Simulation summary

crystal  system  functional  remark  IIR per cell (E ⊥ surface) [km/mol]
low-cristobalite SiO2(101) (single-silanol coverage: 4.9 nm⁻²)  band of the O-H stretch of weakly hydrogen-bonded OH bonded to Si (one mode per cell) at the reacting site after the step O-H* + Hf(MeCp)2Me(OMe) → O-Hf(MeCp)Me(OMe)* + MeCpH, 1.6 nm² cell  DFT-PBEsol  not checked against measurements; the product may have lower forms  0.1